Calculated properties

compound  space group  case  theory  ⁶⁹Ga quadrupolar coupling constant CQ [MHz]  spin-up minus spin-down electron count in the atom's Voronoi cell [electrons]
wurtzite GaN  P63mc  Mn on Ga's site next to S on N's site, charge +1, spin 2, about Cs symmetry, nucleus: Ga with 4 N at 1.92 to 1.97 Å, 2.87 Å from the atom with the most spin, mean of 2 alike  DD-PBE0 on HSE06 geometries  -11.9  0.008